DFT results

* Bi$_2$RuAlO$_6$ [R$\bar{3}$], +1.5% biaxial strain in the (0001) plane: DFT-r2SCAN net magnetic moment μ 0.10 μ_B/atom